Task: estimate the RPBE result for Sn2P (I41/amd) ((001)-plane biaxial strain: +0.75%).
Answer: density of states within about 0.2 eV of the Fermi level 0.379 states/eV per atom